At the r2SCAN level, the (210) surface of Pm2YSi2 (P4/mbm) shows a surface formation energy of 1.28 J/m2.
Experimentally, V (bcc, Im-3m) has a mean surface energy of 2.5 J/m². At the r2SCAN level, the (411) body-centered cubic V surface shows a surface formation energy of 2.84 J/m2.
At the r2SCAN level, the (110) B2 TiCo surface (no spin) shows a surface formation energy of 1.83 J/m2.
According to r2SCAN, the (10-12) surface of Nb2CP (P63/mmc) has a surface formation energy of 2.17 J/m2.